Calculated properties

Q: What does r2SCAN+rVV10 give for C30H28N2O4S4 [P-1, no. 2]?
A: The mean Bader basin volume (C) is 9.2 Å³, the mean Bader basin volume (H) is 6.6 Å³, the mean Bader basin volume (O) is 18.2 Å³, the mean Bader basin volume (N) is 11.6 Å³ and the mean Bader basin volume (S) is 24.4 Å³.

Task: estimate the DFT (r2SCAN) result for LaRh2Ge2 [I4/mmm, no. 139].
Answer: mean Bader basin volume (La) 21.2 Å³, mean Bader basin volume (Rh) 18.8 Å³ and mean Bader basin volume (Ge) 17.3 Å³